First-principles data

| Compound | Space group | Theory | Remark | ΔE relative to the Pmmm configuration [meV atom⁻¹] |
|---|---|---|---|---|
| monoclinic ordered Mg0.5Cd0.5B2 | No. 8 | r²SCAN+D4 | doubtful: it includes the strain energy of another functional's geometry | -3.080 |
| monoclinic ordered Hf0.25Zr0.5Ti0.25N | No. 5 | HSE06 | doubtful: it includes the strain energy of another functional's geometry | -5.421 |